According to PBEsol ΔSCF on r²SCAN+rVV10 geometries, a Zr atom (in C6H18N3Zr; bonded to 3 N, and to 2 O of the surface) of the adsorbed product of the step O-H* + Zr(NMe2)4 → O-Zr(NMe2)3* + HNMe2 on hydroxylated (0001) surface of wurtzite ZnO with 5.6 bridging OH groups per nm² (adsorption density 0.92 nm⁻²) (remark: not checked against measurements; the slab has an unscreened polarization field; the product may have lower forms; less sure for a transition metal in a compound) has a core-level Zr 3d5/2 binding-energy shift (relative to Zr bonded to 4 N in gaseous Zr(NMe2)4) of -1.42 eV.
At the HSE06 ΔSCF on r²SCAN+rVV10 geometries level, a surface Zr atom (bonded to 3 F and 4 O; 2.7 Å below the surface's top heavy atom; one of 3 alike) of surface-fluorinated (-111)-oriented monoclinic ZrO2 (fluorine areal density 18.0 nm⁻²) (remark: its lab check passed, but had no case like this; the surface is metastable, as it has a lower form; less sure for a transition metal in a compound) shows a XPS chemical shift of Zr 3d5/2 from the substrate component of 0.78 eV.
According to r²SCAN ΔSCF on r²SCAN+rVV10 geometries, a Zr atom (in C9H17N2Zr; bonded to 2 N and 5 C, and to O of the surface) of reacted ZrCp(NMe2)3 (split into C9H17N2Zr (on O) and C2H6N (on Si)) on dried a-SiO2 with strained, exposed Si atoms and 1.4 free OH groups per nm² (adsorption density 0.69 nm⁻²) (remark: not checked against measurements; one small patch, and a learned potential made the glass; the surface is metastable, as it has a lower form; other products may be lower; less sure for a transition metal in a compound) has a core-level Zr 3d5/2 binding-energy shift (relative to Zr bonded to 3 N and 5 C in gaseous ZrCp(NMe2)3) of 0.59 eV, an initial-state part of the Zr 3d5/2 shift (relative to Zr bonded to 3 N and 5 C in gaseous ZrCp(NMe2)3) of 1.02 eV and a final-state (screening) part of the Zr 3d5/2 shift (relative to Zr bonded to 3 N and 5 C in gaseous ZrCp(NMe2)3) of -0.43 eV.
At the HSE06 ΔSCF on r²SCAN+rVV10 geometries level, a Zr atom (bonded to 4 I, and to 3 O of the surface) of intact adsorbed ZrI4 on hydroxylated α-Al2O3(0001) slab carrying 15.3 bridging OH groups per square nanometer of surface (adsorption density 0.73 nm⁻²) (remark: not checked against measurements; less sure for a transition metal in a compound) shows an EB(Zr 3d5/2) − EB(Zr 3d5/2 of Zr bonded to 4 I in gas-phase ZrI4) of -1.95 eV.
According to RPBE ΔSCF on r²SCAN+rVV10 geometries, a Zr atom (bonded to 4 N, and to O and Ru of the surface) of intact adsorbed Zr(NMe2)4 on Ru(0001) with a quarter monolayer of atomic oxygen adsorbed at hcp hollows in a (2×2) arrangement (adsorption density 0.99 nm⁻²) (remark: not checked against measurements; less sure for a transition metal in a compound) has a core-level Zr 3d5/2 binding-energy shift (relative to Zr bonded to 4 N in gaseous Zr(NMe2)4, after adding the adsorbate-free surface's work function) of 0.08 eV.
At the RPBE ΔSCF on r²SCAN+rVV10 geometries level, a Zr atom (bonded to 4 N, and to 3 Co of the surface) of intact adsorbed Zr(NMe2)4 on bare CoSi2(111), ending in a Si-Co-Si trilayer (coverage 0.91 per nm²) (remark: not checked against measurements; less sure for a transition metal in a compound) shows a core-level Zr 3d5/2 binding-energy shift (relative to Zr bonded to 4 N in gaseous Zr(NMe2)4, after adding the adsorbate-free surface's work function) of 0.40 eV.
At the HSE06 ΔSCF on r²SCAN+rVV10 geometries level, a Zr atom (in C8H24N4Zr; bonded to 4 N, and to Cl of the surface) of reacted Zr(NMe2)4 (split into C6H18ClN3Zr (with Cl from the slab, with no bond to the surface) and C2H6N (on Si)) on (2×1)-reconstructed Si(100) surface with each dimer atom capped by one Cl (adsorption density 0.85 nm⁻²) (remark: not checked against measurements; other products may be lower; less sure for a transition metal in a compound) shows a core-level Zr 3d5/2 binding-energy shift (relative to Zr bonded to 4 N in gaseous Zr(NMe2)4) of 0.52 eV.
At the HSE06 ΔSCF on r²SCAN+rVV10 geometries level, a Zr atom (in C9H17N2Zr; bonded to 2 N and 5 C, and to N of the surface) of the adsorbed product of the step N-H* + ZrCp(NMe2)3 → N-Zr(C5H5)(NMe2)2* + HNMe2 on β-Si3N4(0001) surface with 6.0 NH2 and 6.0 NH groups per nm² (adsorption density 0.67 nm⁻²) (remark: not checked against measurements; the product may have lower forms; less sure for a transition metal in a compound) shows a core-level Zr 3d5/2 binding-energy shift (relative to Zr bonded to 3 N and 5 C in gaseous ZrCp(NMe2)3) of -0.82 eV.
At the RPBE ΔSCF on r²SCAN+rVV10 geometries level, a Zr atom (bonded to 4 Cl, and to 2 Si and 2 Ti of the surface) of intact adsorbed ZrCl4 on clean (001) face of TiSi2 in the C54 structure (adsorption density 0.64 nm⁻²) (remark: not checked against measurements; the thin slab distorts; the surface is metastable, as it has a lower form; partly dissociated, with a bond stretched by over 18%; less sure for a transition metal in a compound) shows a XPS chemical shift of Zr 3d5/2 vs. Zr bonded to 4 Cl in ZrCl4(g) (adsorbate-free surface work function added) of -5.67 eV.